DFT results

Formula, System, Method, Remark, Result
gaseous S(OH)2, name: dihydroxosulfur, binary-encounter-Bethe (BEB) theory on Hartree-Fock orbitals with an ωB97M-V threshold, not checked against measurements, total electron impact ionisation cross-section at 10 eV 0.105 Å²; total electron impact ionisation cross-section at 12 eV 0.439 Å²; total electron impact ionisation cross-section at 15 eV 0.987 Å²; total electron impact ionisation cross-section at 20 eV 2.15 Å²; total electron impact ionisation cross-section at 30 eV 4.20 Å²; total electron impact ionisation cross-section at 50 eV 6.09 Å²
strontium–thallium neutral-atom pair in isolation, "most stable electronic state found, E = 0 for the dissociated atoms", scalar-relativistic PBE0, "not checked against measurements; lacks spin-orbit coupling, which matters here", pair potential V(r) at r = 1.8 Å 14.03 eV; pair potential V(r) at r = 2 Å 7.076 eV; pair potential V(r) at r = 2.2 Å 3.426 eV; pair potential V(r) at r = 2.4 Å 1.505 eV; pair potential V(r) at r = 2.6 Å 0.541 eV; pair potential V(r) at r = 2.8 Å 0.072 eV
low-density a-InGaZnO4 model with ρ = 5.53 g·cm⁻³, "O atom (neighbours Zn at 1.85 Å (which has 4 O), In at 2.11 Å (4 O), In at 2.15 Å (6 O); 2.87 Å from the defect) at an O vacancy (charge +1; the missing O was bonded to 2 In and 1 Ga; nearest metals In at 1.9 Å, In at 2.2 Å, Ga at 2.9 Å, Ga at 3.2 Å and Zn at 3.2 Å)", LAK on r2SCAN geometries, not checked against measurements; a learned potential made the glass; this form is never the stable one in HSE06, Fermi contact coupling A_iso of ¹⁷O -59.5 MHz; principal ¹⁷O HFCC (smallest in magnitude) -47.7 MHz; ¹⁷O hyperfine principal value (intermediate in magnitude) -48.0 MHz; ¹⁷O hyperfine principal value (largest in magnitude) -82.8 MHz
amorphous In-Ga oxide (In:Ga = 2:1), "O atom (bonded to 2 In and 1 Ga at 1.83 to 2.11 Å), defect-free, quenched sample 2", r2SCAN with semicore states, such values missed their lab check; a learned potential made the glass, C_Q(¹⁷O) 4.45 MHz